DFT results

Cs2Ga2As2O, (110) film, about 8 Å thick (on the ordered crystal's own axes), with Rb for the outermost Cs | HISS | ionization potential (IP) 3.79 eV